transition-state theory on r²SCAN+rVV10 (no better than guessing on published processes) predicts that the initial uptake of (cyclopentadienyl)tris(dimethylamido)hafnium with no inhibitor on bare TiC(100) surface versus an amorphous SiO2 surface with 4.1 OH per nm² (precursor pressure of 10 Pa) (remark: this method missed its lab check on sticking probabilities; first steps on ideal surfaces, not a film's selectivity; one patch of a glass that a learned potential made; the limits are for a further step that takes 1 s or no time; the slab has a lower form; this approach missed its lab check on selectivity; uptake on TiC(100) is rough) has a lower-bound estimate of the decadic logarithm of the uptake-rate ratio of TiC(100) to SiO2 at 150 °C of -1.6, a lower-bound estimate of the decadic logarithm of the uptake-rate ratio of TiC(100) to SiO2 at 250 °C of -5.8, a lower-bound estimate of the decadic logarithm of the uptake-rate ratio of TiC(100) to SiO2 at 350 °C of -8.7, a log10 of the TiC(100)/SiO2 uptake rate ratio, upper limit, at 150 °C of 0.0, a log10 of the TiC(100)/SiO2 uptake rate ratio, upper limit, at 250 °C of -0.3 and a log10 of the TiC(100)/SiO2 uptake rate ratio, upper limit, at 350 °C of -1.7.